Calculated properties

When gas-phase cleavage of the parent ion HOCl⁺ into the fragment ion ClO⁺ and atomic H is calculated with ωB97M-V//ωB97X-D3(BJ) (remark: not checked against measurements), the 0 K dissociation energy is 3.84 eV.

We ran ωB97M-V//ωB97X-D3(BJ) on the gas-phase dissociation GeH3(SiH3)⁻ → GeH3⁻ + SiH3 (remark: not checked against measurements; the ion is at best metastable) and found that its 0 K dissociation energy is 1.05 eV.

We ran ωB97M-V//ωB97X-D3(BJ) on the reaction GaF₂(NH₂)⁺(g) → GaF₂(g) + NH₂⁺(g) (remark: not checked against measurements) and found that its 0 K dissociation energy is 4.49 eV.

When the gas-phase dissociation OMCTS⁺ → C8H23O4Si4⁺ (SMILES [CH2][Si]1(C)O[Si](C)(C)O[Si](C)(C)O[Si](C)(C)O1) (rearranged) + H (parent molecule: octamethylcyclotetrasiloxane) is calculated with ωB97M-V//ωB97X-D3(BJ) (remark: not checked against measurements), the 0 K dissociation energy is 0.57 eV.

We ran ωB97M-V//ωB97X-D3(BJ) on the breakup of the free negative ion InCl₂Br⁻ into InCl₂⁻ and Br fragments (remark: not checked against measurements) and found that its 0 K dissociation energy is 2.25 eV.

We ran ωB97M-V//ωB97X-D3(BJ) on the gas-phase dissociation RuMe4⁺ → RuMe3 + CH3⁺ (remark: not checked against measurements) and found that its 0 K dissociation energy is 4.81 eV.

When the gas-phase dissociation SiMe2I⁻ → SiMe2⁻ + I is calculated with ωB97M-V//ωB97X-D3(BJ) (remark: not checked against measurements), the 0 K dissociation energy is 3.74 eV.

We ran ωB97M-V//ωB97X-D3(BJ) on the gas-phase dissociation ZrMeF⁺ → ZrMe⁺ + F (remark: not checked against measurements) and found that its 0 K dissociation energy is 6.27 eV.

When the gas-phase dissociation ZrF4(PH3)⁺ (in loosely held pieces) → ZrF3(PH3)⁺ + F is calculated with ωB97M-V//ωB97X-D3(BJ) (remark: not checked against measurements), the 0 K dissociation energy is 3.21 eV.

When the gas-phase dissociation C3H8⁺ → iPr⁺ + H (parent molecule: propane) is calculated with ωB97M-V//ωB97X-D3(BJ) (remark: not checked against measurements), the 0 K dissociation energy is 0.69 eV.

We ran ωB97M-V//ωB97X-D3(BJ) on gas-phase cleavage of the parent ion CBr₂⁺ into the fragment ion CBr⁺ and atomic Br (remark: not checked against measurements) and found that its 0 K dissociation energy is 2.51 eV.

We ran ωB97M-V//ωB97X-D3(BJ) on the gas-phase dissociation CHF2CH2⁺ (rearranged) → CHF2 + CH2⁺ (parent molecule: 2,2-difluoroethyl radical) (remark: not checked against measurements) and found that its 0 K dissociation energy is 7.24 eV.

When the gas-phase dissociation SOCl2⁺ → SOCl⁺ + Cl is calculated with ωB97M-V//ωB97X-D3(BJ) (remark: not checked against measurements), the 0 K dissociation energy is 0.94 eV.

When the gas-phase dissociation Hf(NMe2)3(OMe)⁺ → Hf(NMe2)3⁺ + OCH3 is calculated with ωB97M-V//ωB97X-D3(BJ) (remark: not checked against measurements), the 0 K dissociation energy is 3.51 eV.

When cleavage of free AsCl₂(SH)⁺ into AsCl₂ and SH with the charge remaining on AsCl₂ is calculated with ωB97M-V//ωB97X-D3(BJ) (remark: not checked against measurements), the 0 K dissociation energy is 1.36 eV.

When the gas-phase dissociation Ti(NCO)(OMe)3⁻ → Ti(NCO)(OMe)2 + OCH3⁻ is calculated with ωB97M-V//ωB97X-D3(BJ) (remark: not checked against measurements), the 0 K dissociation energy is 3.56 eV.